[hybrid DFT (HSE06)] P_Si + H near the 4H-SiC/SiO₂ interface (polar faces), 3.2 Å from the SiO₂/4H-SiC(0001) Si-face interface (interface 1), on the 4H-SiC side (remark: one site in one model; a metastable level; this method missed its lab check): +1/0 CTL referenced to the 4H-SiC VBM = 1.32 eV